formula	system	method	remark	isotropic ⁶⁹Ga hyperfine coupling [MHz]	principal ⁶⁹Ga hyperfine value (smallest in size) [MHz]	principal ⁶⁹Ga hyperfine value (middle in size) [MHz]	principal ⁶⁹Ga hyperfine value (largest in size) [MHz]
a-In-Ga-O (cation ratio In:Ga = 1:5)	Ga atom (neighbours O at 1.90, 1.92, 1.97, 1.99 and 2.03 Å; nearest metal Ga at 2.85 Å; 4.62 Å from the defect) at interstitial H (charge 0; as unbonded H; nearest metals Ga at 2.2 Å, Ga at 2.9 Å, Ga at 3.0 Å, Ga at 3.1 Å and Ga at 3.1 Å)	HSE06 on r2SCAN geometries	a learned potential made the glass; this method's Ga and In couplings were 30 to 70% too small in two measured radicals; the isotropic part lacks core polarization; this form is never the stable one in HSE06	8.8	7.5	7.6	11.4
amorphous InGaZnO4 (cooled at 3 K/ps)	Ga atom (neighbours O at 1.83, 1.86 and 1.86 Å; nearest metal Zn at 2.88 Å; 1.87 Å from the defect) with the most spin in its sphere at an O vacancy (charge +1; the missing O was bonded to 1 In, 1 Ga and 2 Zn; nearest metals Ga at 1.9 Å, Zn at 2.0 Å, Zn at 2.3 Å, In at 2.5 Å and Zn at 3.0 Å)	HSE06 on r2SCAN geometries	not checked against measurements; a learned potential made the glass; this method's Ga and In couplings were 30 to 70% too small in two measured radicals; the isotropic part lacks core polarization; this form is never the stable one in HSE06	1372	1313	1317	1485
Ga₂O₃ in the amorphous state	Ga atom (neighbours O at 1.89, 1.92 and 2.01 Å; nearest metal Ga at 2.89 Å; 1.85 Å from the defect) with the most spin in its sphere at an O vacancy (charge +1; the missing O was bonded to 2 Ga; nearest metals Ga at 1.9 Å, Ga at 2.9 Å, Ga at 3.1 Å, Ga at 3.4 Å and Ga at 3.5 Å)	r2SCAN meta-GGA	not checked against measurements; a learned potential made the glass; this method's Ga and In couplings were 30 to 70% too small in two measured radicals; the isotropic part lacks core polarization; this form is never the stable one in HSE06	4749	4667	4669	4911
a-Ga-Zn-O (cation ratio Ga:Zn = 5:1)	Ga atom (neighbours O at 1.86, 1.92, 1.92, 2.04 and 2.13 Å; nearest metal Zn at 3.02 Å; 4.85 Å from the defect) at an O vacancy (charge +1; the missing O was bonded to 3 Ga; nearest metals Ga at 1.6 Å, Ga at 2.7 Å, Ga at 2.8 Å, Ga at 3.1 Å and Ga at 3.4 Å)	HSE06 on r2SCAN geometries	not checked against measurements; a learned potential made the glass; this method's Ga and In couplings were 30 to 70% too small in two measured radicals; the isotropic part lacks core polarization; this form is never the stable one in HSE06	59.2	57.2	57.5	63.0
amorphous Ga-Zn oxide (Ga:Zn = 1:1)	Ga atom (neighbours O at 1.83, 1.84, 1.86 and 1.91 Å; nearest metal Zn at 3.05 Å; 2.6 Å from the defect) at interstitial H (charge 0; as H on metal; nearest metals Zn at 1.8 Å, Ga at 2.6 Å, Ga at 2.7 Å, Ga at 2.8 Å and Ga at 2.9 Å)	HSE06 on r2SCAN geometries	a learned potential made the glass; this method's Ga and In couplings were 30 to 70% too small in two measured radicals; the isotropic part lacks core polarization; this form is never the stable one in HSE06	-31.5	-30.6	-31.5	-32.4